{"compound": "NaI", "space_group": "Fm-3m", "system": "(110) surface, 4.5 Å film", "method": "HSEsol", "calculated smallest valence-to-conduction band gap at the same k-point [eV]": 4.437, "lab value": "bulk NaI (Fm-3m): band gap = 5.9 eV (300 K, Tl-activated scintillator)"}
{"compound": "L10 NiFe", "space_group": "P4/mmm", "system": "(110) surface, 8.7 Å film", "method": "GGA-PBE", "average DOS within approximately ±0.2 eV of the Fermi level [states/eV per atom]": 0.820, "spin polarisation in the vicinity of the Fermi level [%]": -60.80, "maximum local spin moment [μB]": 3.107}